DFT results

Sc2Pd3Al3 (P-4m2), (001) in-plane biaxial strain of +2.25%
functional: DFT-PBE
density of states within about 0.2 eV of the Fermi level: 0.782 states/eV per atom

Ti3HfCN3 (R3m), (0001)-plane biaxial strain: +2%, cell clamped out of plane
functional: optB88-vdW
density of states within about 0.2 eV of the Fermi level: 0.378 states/eV per atom
energy relative to the unstrained cell: 15.94 meV/atom
mean in-plane stress, positive in tension: 11.93 GPa

HfVSe4, sheet, uniaxial strain of +0.5% parallel to the shortest primitive vector
functional: DFT-PBE
density of states within about 0.2 eV of the Fermi level: 0.400 states/eV per atom
spin polarisation near the Fermi level: 76.06 %
largest spin moment on one atom: 1.525 μB

triiron silicide (Pm-3n)
functional: DFT-PBEsol
density of states within about 0.2 eV of the Fermi level: 0.761 states/eV per atom
spin polarisation near the Fermi level: -7.05 %
largest spin moment on one atom: 2.120 μB
expt.: Fe3Si (D0_3 (AlFe3 type), Fm-3m): ordered moment = 2.2 μB (for Fe, 0 K, C site)